Computed values

According to r2SCAN+D3(BJ), P at the O position (next to 1 Ge and 2 Zr) in Zr₂TiGeO₈ in Cmmm, orthorhombic (sublattice concentration 1/32) has a total magnetic moment per cell of 1 μ_B and a largest local spin magnetic moment μ_spin of 0.415 μ_B.

According to r2SCAN+D3(BJ), a sheet of Pt3TiTeSe7 in Cm (1 layer) (remark: doubtful) has an ionization energy of 5.7 eV.

According to SevenNet-l3i5 (machine-learned potential), ordered SnTe₀.₅Se₀.₅ in P4/mmm, tetragonal has a maximum zone-centre phonon frequency ω_max of the modelled cell of 88.04 cm-1.

According to r2SCAN+rVV10, Ni at the Cu position in Cu₂Al₃ in P3̄m1, trigonal (sublattice concentration 1/12) has a substitutional energy of -1.4 eV.

At the LDA level, a (010) film of Cd₂HgTe₃ (t_film ≈ 14 Å, surface ∥ parent {110}_cubic, outermost Te → S) shows a theoretical E_gap of 0.4 eV.

According to r2SCAN+rVV10, a neutral Pd vacancy (next to 6 La and 3 Pd) in La3Pd4 in P21/m (28-atom cell, La-rich) has a formation energy E_f of 0.2 eV.

According to GGA-PBEsol, Sr₆Au₉Ag₃Al₁₀Cd₂ in P1, triclinic (mid pair) has a density of states within about 0.4 eV of the Fermi energy of 0.474 states/eV per atom and a pair interaction energy (negative = attractive) of 0.099 eV.

According to r2SCAN+D3(BJ), TaPtSe₂Te₂ in Pm, monoclinic has a mean interlayer spacing ⟨d⟩ of 6.439 Å.